Simulation summary

Calculations on Zn₃S₂Te [P6₃mc] with HSE06 hybrid DFT yield a calculated maximum bandgap in the neighbourhood of the Fermi energy of 1.245 eV and a calculated electronic gap between occupied and empty levels of 1.245 eV.
With r²SCAN+SOC, we obtain for a (101) slab of InCa₄Sb [P4/mmm] (8.6 Å thin film) (remark: doubtful: it includes the strain energy of another functional's geometry) a γ_surf of 0.48 J/m^2.
Calculations on Nb substituting for Ta in Ta6GaSb [Pm-3] (1 in 24) with MACE-MPA-0 (machine-learned potential) yield an energy of substitution of -0.22 eV.
In the lab, TaLiO3 (R3c) shows a = 5.143, c = 13.756 Å (single crystal). With r2SCAN meta-GGA, we obtain for LiNbO3-type TaLiO₃ an a-axis length of 5.141 Å and a c-axis length of 13.80 Å.
Calculations on a (100) slab of ordered Cd₀.₈Hg₀.₂Te [I4̄m2] (6.9 Å thin film) with rev-vdW-DF2 yield an EA of 3.88 eV.
With DFT (PBEsol), we obtain for a (101) slab of Si₄C [I4₁/amd] (10.4 Å thin film) an electron work function of 5.07 eV.
Calculations on a neutral Cu vacancy in MgH6Cu3O6Cl2 [P-3m1] (36-atom cell) with DFT-LDA yield a calculated maximum bandgap in the neighbourhood of the Fermi energy of 2.675 eV and a calculated electronic gap between occupied and empty levels of 0.000 eV.
Calculations on GaFe₄Hf₅ [P4/mmm] with HSE06 hybrid DFT (remark: doubtful: it includes the strain energy of another functional's geometry) yield a heat of formation of -0.01 eV per atom.